Calculated properties

According to DFT-r2SCAN, IrPt5 (space group C2/m) (pressurized to 8 GPa) has an average volume per atom of 14.7 A^3/atom.
At the DFT-r2SCAN level, AgSn2InTe4 (space group P2/m) (ε_biax = +1.5% in the (100) plane) shows an average volume per atom of 29.9 A^3/atom.